Simulation summary

Calculations on C11H11N3O4 (space group P-1) with r2SCAN+rVV10 shifted to the HSE06 gap yield a n(0) of 1.82, an optical dielectric constant of 3.31, a n(589 nm) of 1.88, an optical birefringence (λ → ∞) of 0.395, an optical birefringence at 589 nm of 0.420 and a νd of 15.

Calculations on CoKCsBr4 (space group P21/m) with r2SCAN+U+rVV10 shifted to the HSE06 gap yield a n(0) of 1.73, an optical dielectric constant of 2.99, a n(589 nm) of 1.76, an optical birefringence (λ → ∞) of 0.017, an optical birefringence at 589 nm of 0.018 and a νd of 31.

Calculations on CoRbSbF6 (space group P3) with r2SCAN+U shifted to the HSE06 gap yield a n(0) of 1.56, an optical dielectric constant of 2.43, a n(589 nm) of 1.58, an optical birefringence (λ → ∞) of 0.069, an optical birefringence at 589 nm of 0.076 and a νd of 42.

Calculations on RbCsSiO2S (space group C2/m) with r2SCAN+rVV10 shifted to the HSE06 gap yield a n(0) of 1.71, an optical dielectric constant of 2.94, a n(589 nm) of 1.74, an optical birefringence (λ → ∞) of 0.094, an optical birefringence at 589 nm of 0.104 and a νd of 37.